Computed values

tungsten disulfide, 2D sheet, isotropic in-plane strain of +2% / WC / EA 4.18 eV
Br1 I1 Nb1 O1, 2D sheet, isotropic in-plane strain of -1.5% / GGA-PBE / EA 4.52 eV
GeSb2Te4, sheet / rSCAN (remark: doubtful) / EA 4.21 eV
Ga2SeS, sheet / HSE06 (remark: doubtful) / EA 3.30 eV
molybdenum trioxide, 2D sheet, isotropic in-plane strain of -2% / GGA-PBEsol / EA 7.06 eV
In3GaTe4, sheet / GGA-PBE / EA 4.13 eV
Cu1 Ni1 O4, 2D sheet, isotropic in-plane strain of +3% / r²SCAN / EA 7.93 eV
SnGeBi4Te8, sheet, +2% uniaxial strain along a shortest lattice vector / GGA-PBE / EA 3.69 eV
C1 S1 Si1 Sn1, 2D sheet / WC (remark: doubtful) / EA 3.59 eV
P1 Sb1 Se2 Te1, 2D sheet / r²SCAN (remark: doubtful) / EA 4.67 eV
Cd1 Cl6 Ti1, 2D sheet, isotropic in-plane strain of +1.6% / GGA-PBEsol / EA 5.78 eV
Ge1 S2 Sn1, 2D sheet / GGA-PBEsol (remark: doubtful) / EA 3.19 eV
S1 Se1 W1, 2D sheet / r²SCAN (remark: doubtful) / EA 4.01 eV
WSe2, sheet / GGA-PBE / EA 3.55 eV
Bi1 Sb1 Se4 Sn1, 2D sheet / r²SCAN (remark: doubtful) / EA 4.94 eV
Al2 Mg1 Se4, 2D sheet / GGA-PBEsol / EA 3.64 eV
S3 Se1 Sn2, 2D sheet / AM05 (remark: doubtful) / EA 5.12 eV
ScInTe3, sheet / RPBE (remark: doubtful) / EA 3.75 eV
Ge1 Sb1 Se4 Y1, 2D sheet, constrained to the GeBiSbSe4 lattice / HSE06@PBE / EA 4.45 eV
Bi1 Ge1 Sb1 Te4, 2D sheet, uniaxial ε = +1.5% along the shortest lattice translation / LDA (remark: doubtful) / EA 4.30 eV
Mo1 Se4 W1, 2D sheet / WC / EA 3.79 eV
As2 S1 Sb2 Te5, 2D sheet / GGA-PBE (remark: doubtful) / EA 4.89 eV
molybdenum disulfide, 2D sheet / revPBE / EA 4.20 eV
MoSeTe, sheet / GGA-PBE (remark: doubtful) / EA 4.23 eV